Calculated properties

## AuPd5Sn6 (space group P-3m1, no. 164)
PET-OMat-S (machine-learned potential) results
cell volume per atom: 21 Å^3/atom